Formula	Symmetry	Case	Method	Remark	Result	observed
SnAg2SbBi2	Cm	-	PET-MAD-S 1.6 (machine-learned potential)	doubtful: it relaxed to a cell whose proportions differ from the given one's by over 8%	volume 27.7 Å³/atom	-
In8P7Sb	P-4m2	-	r²SCAN+SOC	-	electron effective mass 0.06 m_e	-
Mo1 Ta1	Fd-3m	-	LDA	-	volume 16.0 Å³/atom	-
Ga4 Mn1 Rh2	P4/mmm	-	HSE	-	density of states within about 0.4 eV of the Fermi level 0.343 states/eV per atom; largest spin moment on one atom 4.018 μB	-
Ga1 Pd1 Rh1 Ti1	F-43m	in the MnRhPdGa lattice	GGA-PBEsol	-	density of states within about 0.2 eV of the Fermi level 0.856 states/eV per atom; mean Fermi velocity 2.694 10⁵ m/s; elastic constant C11 193.8 GPa; elastic constant C12 255.7 GPa; elastic constant C44 92.57 GPa	-
Na2 S4 Sb1 Sc1	P2/m	-	PET-OMat-S (machine-learned potential)	-	shear modulus (Hill average) 28.58 GPa; Young's modulus (Hill average) 70.94 GPa; Poisson's ratio (Hill average) 0.241; longitudinal speed of sound in a polycrystal 5.088 km/s; transverse speed of sound in a polycrystal 2.972 km/s; elastic Debye temperature 350.9 K	-
Cd1 O2 Pb4 S12 Sr4 Zn1	P-4	-	MACE-MPA-0 (machine-learned potential)	-	bulk modulus 35 GPa	-
F1 O4 Se1 Tl3	I4/mcm	-	GGA-PBEsol	doubtful: two programs disagree under PBEsol	electron effective mass 0.52 m_e	-
O2 Si1	P21/c	(100) plane strained biaxially by -2.25%	TASK	-	electron effective mass 0.58 m_e	O2 Si1 (amorphous): electron mass = 0.5 m_e (film, tunnelling effective mass, thermally grown thin oxide, Fowler-Nordheim tunnelling)
Se7 Te1 V1 W3	P3m1	-	PBEsol+SOC	-	density of states within about 0.4 eV of the Fermi level 0.225 states/eV per atom; largest spin moment on one atom 0.770 μB; largest orbital moment on one atom, in size 0.014 μB	-
PtNi4	I4/mmm	-	PBEsol+DMFT	-	calculated band gap 0.00 eV	-
InGaAl4As4P2	Cm	-	GGA-PBEsol	-	onset of strong absorption (10 per μm) 2.439 eV; reflectance at 589 nm 34.74 %; refractive index at 589 nm 3.860; extinction coefficient at 589 nm 0.203; refractive index at 193 nm 1.136; extinction coefficient at 193 nm 2.579	-
Cs6 Hg4 K1 P4 Rb1	Cm	-	HSE	doubtful	hole mass (harmonic mean over directions) 1.436 m_e	-
Mg4BC	P-3m1	P-3m1 order with 0% unlike pairs	PET-OMat-S (machine-learned potential)	-	volume 15.2 Å³/atom	-
CaAuP	P-6m2	-	r²SCAN	-	density 7.120 g/cm³; mean distance to the nearest neighbour 2.679 Å; lattice constant a 4.246 Å; lattice constant c 12.01 Å; mean distance from the Ca site to its 12 nearest neighbours 3.165 Å	-
Pt1 U1	Cmcm	(001) plane strained biaxially by +2.4%	GGA-PBEsol	doubtful: a label or description may not fit the structure that was computed; without LO-TO splitting	highest zone-center phonon 148 cm-1	-
Zn3MgO	Pm-3m	-	r²SCAN	-	density 5.141 g/cm³; mean distance to the nearest neighbour 2.297 Å; lattice constant a 4.243 Å; mean distance from the Zn site to its 2 nearest neighbours 2.121 Å	-
Cu1 Ir7	Fm-3m	(001) plane strained biaxially by -1%	GGA-PBEsol	-	density of states within about 0.2 eV of the Fermi level 1.308 states/eV per atom; energy relative to the unstrained cell 4.658 meV/atom; mean in-plane stress, positive in tension -5.528 GPa	-
Bi2Se3	C2/m	at 1 GPa	HSE06+D3	-	longest distance from Bi to its first shell of neighbours 3.053 Å; change in volume -5.182 %	-
Bi4 Ge3 O12	I4/mmm	[110] axis strained uniaxially by +1.5%	r²SCAN+D3(BJ)	-	calculated smallest direct gap 2.462 eV	unstrained Bi4 Ge3 O12 (eulytite, I-43d): band gap = 4.1 eV (298 K, approximate value)
Hf1 Ta1 Zr1	P3m1	-	PET-MAD-S 1.6 (machine-learned potential)	-	volume 20.8 Å³/atom	-
Pd4AuIn	C2/m	-	r²SCAN	-	formation energy -0.35 eV/atom	-
Ti2Rh4Ni2B	I4/mmm	-1% uniaxial strain along [110]	MACE-MPA-0 (machine-learned potential)	-	volume 12.9 Å³/atom	-
CrPt2	Cmcm	-	r²SCAN	-	formation energy -0.29 eV/atom	-